Simulation summary

crystal, space group, theory, "constant-volume specific heat (Cv, 298 K) [J/g·K]"
Na₂GeTeO₆, P3̄1c, r²SCAN, 0.538
SrCaCuO3, C2/m, r²SCAN, 0.527
Mg₂MnP₂O₈, P2₁/c, r²SCAN+U, 0.727
RhGaSr₃O₆, R3̄c, r²SCAN, 0.424